Computed values

CuPbSm (No. 186) | r²SCAN | ħω_p (intraband, unscreened): 1.83 eV | lowest unscreened intraband plasma energy over electric-field directions: 1.24 eV | position of the lowest plasmon resonance: 13.35 eV | absorptance averaged over the solar spectrum in the opaque limit: 48 % | daylight transmission at 10 nm thickness: 20 % | energy width ΔE of the hyperbolic window: 0.00 eV
bcc Cr | r²SCAN | ħω_p (intraband, unscreened): 1.98 eV | position of the lowest plasmon resonance: 11.59 eV | absorptance averaged over the solar spectrum in the opaque limit: 47 % | daylight transmission at 10 nm thickness: 19 % | interband ε2 averaged over 800–2500 nm: 21
Al2Fe9Nb (No. 123) | r²SCAN | ħω_p (intraband, unscreened): 2.99 eV | lowest unscreened intraband plasma energy over electric-field directions: 2.40 eV | position of the lowest plasmon resonance: 19.37 eV | Q_LSP (−ε′/ε″) at 633 nm: 0.13 | absorptance averaged over the solar spectrum in the opaque limit: 38 % | daylight transmission at 10 nm thickness: 17 %
Ge2NiPd (No. 26) | r²SCAN | ħω_p (intraband, unscreened): 4.86 eV | lowest unscreened intraband plasma energy over electric-field directions: 4.09 eV | position of the lowest plasmon resonance: 18.20 eV | absorptance averaged over the solar spectrum in the opaque limit: 42 % | daylight transmission at 10 nm thickness: 20 % | energy width ΔE of the hyperbolic window: 0.00 eV
Al3V2 (No. 83) | r²SCAN | ħω_p (intraband, unscreened): 3.49 eV | lowest unscreened intraband plasma energy over electric-field directions: 3.26 eV | position of the lowest plasmon resonance: 17.61 eV | Q_LSP (−ε′/ε″) at 633 nm: 0.00 | absorptance averaged over the solar spectrum in the opaque limit: 43 % | daylight transmission at 10 nm thickness: 28 %
Ge2Ti (No. 63) | r²SCAN | ħω_p (intraband, unscreened): 2.99 eV | lowest unscreened intraband plasma energy over electric-field directions: 1.92 eV | position of the lowest plasmon resonance: 18.28 eV | absorptance averaged over the solar spectrum in the opaque limit: 44 % | daylight transmission at 10 nm thickness: 16 % | energy width ΔE of the hyperbolic window: 0.00 eV
Hf4Sc3 (No. 176) | r²SCAN | ħω_p (intraband, unscreened): 2.29 eV | position of the lowest plasmon resonance: 15.38 eV | absorptance averaged over the solar spectrum in the opaque limit: 44 % | daylight transmission at 10 nm thickness: 21 % | energy width ΔE of the hyperbolic window: 0.00 eV | interband ε2 averaged over 800–2500 nm: 33
Ru2Sc2Y (No. 127) | r²SCAN | ħω_p (intraband, unscreened): 3.41 eV | lowest unscreened intraband plasma energy over electric-field directions: 3.09 eV | position of the lowest plasmon resonance: 10.15 eV | absorptance averaged over the solar spectrum in the opaque limit: 42 % | daylight transmission at 10 nm thickness: 20 % | energy width ΔE of the hyperbolic window: 0.00 eV
AgOSc3 (No. 140) | r²SCAN | ħω_p (intraband, unscreened): 1.78 eV | lowest unscreened intraband plasma energy over electric-field directions: 1.56 eV | position of the lowest plasmon resonance: 8.56 eV | absorptance averaged over the solar spectrum in the opaque limit: 52 % | daylight transmission at 10 nm thickness: 32 % | energy width ΔE of the hyperbolic window: 0.00 eV
In3La (No. 194) | r²SCAN | ħω_p (intraband, unscreened): 4.00 eV | lowest unscreened intraband plasma energy over electric-field directions: 3.72 eV | position of the lowest plasmon resonance: 11.71 eV | Q_LSP (−ε′/ε″) at 633 nm: 0.79 | absorptance averaged over the solar spectrum in the opaque limit: 29 % | daylight transmission at 10 nm thickness: 21 %
TiTaBi (P4/nmm) | r2SCAN+rVV10 | ħω_p (intraband, unscreened): 4.67 eV | lowest unscreened intraband plasma energy over electric-field directions: 1.25 eV | position of the lowest plasmon resonance: 18.40 eV | absorptance averaged over the solar spectrum in the opaque limit: 43 % | daylight transmission at 10 nm thickness: 32 % | energy width ΔE of the hyperbolic window: 0.17 eV
Mo5Nb4Zr (No. 123) | r²SCAN | ħω_p (intraband, unscreened): 7.19 eV | lowest unscreened intraband plasma energy over electric-field directions: 6.27 eV | position of the lowest plasmon resonance: 11.37 eV | Q_LSP (−ε′/ε″) at 633 nm: 0.21 | absorptance averaged over the solar spectrum in the opaque limit: 31 % | daylight transmission at 10 nm thickness: 21 %
CaCu6Sb4 (P-6) | r²SCAN | ħω_p (intraband, unscreened): 3.86 eV | position of the lowest plasmon resonance: 14.83 eV | Q_LSP (−ε′/ε″) at 633 nm: 0.10 | absorptance averaged over the solar spectrum in the opaque limit: 36 % | daylight transmission at 10 nm thickness: 25 % | energy width ΔE of the hyperbolic window: 0.00 eV
Au2NiZr6 (No. 189) | r²SCAN | ħω_p (intraband, unscreened): 2.98 eV | lowest unscreened intraband plasma energy over electric-field directions: 2.23 eV | position of the lowest plasmon resonance: 14.88 eV | Q_LSP (−ε′/ε″) at 633 nm: 0.03 | absorptance averaged over the solar spectrum in the opaque limit: 39 % | daylight transmission at 10 nm thickness: 21 %
BaPd2Sb2 (No. 11) | r2SCAN+rVV10 | ħω_p (intraband, unscreened): 4.00 eV | lowest unscreened intraband plasma energy over electric-field directions: 1.88 eV | position of the lowest plasmon resonance: 12.06 eV | Q_LSP (−ε′/ε″) at 633 nm: 0.54 | absorptance averaged over the solar spectrum in the opaque limit: 42 % | daylight transmission at 10 nm thickness: 55 %
Au4Mg (No. 74) | r²SCAN | ħω_p (intraband, unscreened): 6.83 eV | lowest unscreened intraband plasma energy over electric-field directions: 6.29 eV | Q_LSP (−ε′/ε″) at 633 nm: 2.0 | absorptance averaged over the solar spectrum in the opaque limit: 22 % | daylight transmission at 10 nm thickness: 39 % | energy width ΔE of the hyperbolic window: 0.00 eV
Sc4ZrIn5 (P4/mmm) | r²SCAN | ħω_p (intraband, unscreened): 3.50 eV | lowest unscreened intraband plasma energy over electric-field directions: 2.06 eV | position of the lowest plasmon resonance: 13.35 eV | absorptance averaged over the solar spectrum in the opaque limit: 48 % | daylight transmission at 10 nm thickness: 26 % | energy width ΔE of the hyperbolic window: 0.00 eV
AuFe2Rh (No. 139) | r²SCAN | ħω_p (intraband, unscreened): 6.07 eV | lowest unscreened intraband plasma energy over electric-field directions: 5.97 eV | Q_LSP (−ε′/ε″) at 633 nm: 0.25 | absorptance averaged over the solar spectrum in the opaque limit: 37 % | daylight transmission at 10 nm thickness: 19 % | energy width ΔE of the hyperbolic window: 0.00 eV
Nb2Ru4Zn3 (No. 164) | r²SCAN | ħω_p (intraband, unscreened): 2.65 eV | lowest unscreened intraband plasma energy over electric-field directions: 2.12 eV | position of the lowest plasmon resonance: 15.28 eV | absorptance averaged over the solar spectrum in the opaque limit: 41 % | daylight transmission at 10 nm thickness: 11 % | energy width ΔE of the hyperbolic window: 0.00 eV
N4ScTiZr2 (No. 10) | r²SCAN | ħω_p (intraband, unscreened): 6.38 eV | lowest unscreened intraband plasma energy over electric-field directions: 6.03 eV | position of the lowest plasmon resonance: 2.64 eV | spectral width of the transmission window above the plasmon: 0.00 eV | Q_LSP (−ε′/ε″) at 633 nm: 3.5 | absorptance averaged over the solar spectrum in the opaque limit: 26 %
AlGaLaPt2 (No. 119) | r²SCAN | ħω_p (intraband, unscreened): 5.69 eV | lowest unscreened intraband plasma energy over electric-field directions: 3.83 eV | position of the lowest plasmon resonance: 13.54 eV | Q_LSP (−ε′/ε″) at 633 nm: 0.94 | absorptance averaged over the solar spectrum in the opaque limit: 35 % | daylight transmission at 10 nm thickness: 44 %
K4NaU3O12 (Im-3m) | r²SCAN | ħω_p (intraband, unscreened): 0.53 eV | absorptance averaged over the solar spectrum in the opaque limit: 88 % | daylight transmission at 10 nm thickness: 91 % | interband ε2 averaged over 800–2500 nm: 1.4
Co4ZnAl5 (P4/mmm) | r²SCAN | ħω_p (intraband, unscreened): 3.74 eV | lowest unscreened intraband plasma energy over electric-field directions: 2.11 eV | position of the lowest plasmon resonance: 19.20 eV | absorptance averaged over the solar spectrum in the opaque limit: 43 % | daylight transmission at 10 nm thickness: 23 % | energy width ΔE of the hyperbolic window: 0.00 eV
AsRh6Sb3Sr (No. 187) | r²SCAN | ħω_p (intraband, unscreened): 3.08 eV | position of the lowest plasmon resonance: 17.79 eV | absorptance averaged over the solar spectrum in the opaque limit: 48 % | daylight transmission at 10 nm thickness: 21 % | energy width ΔE of the hyperbolic window: 0.00 eV | interband ε2 averaged over 800–2500 nm: 24